DFT results

gaseous Ge(hmds)2, name: bis(bis(trimethylsilyl)amido)germanium by ωB97M-V without VV10//ωB97X-D3(BJ) (remark: not checked against measurements) → mean static electronic polarizability 42.5 Å³
gaseous SbMe2(NEt2), name: (diethylamido)dimethylantimony by ωB97M-V without VV10//ωB97X-D3(BJ) (remark: not checked against measurements) → mean static electronic polarizability 19.1 Å³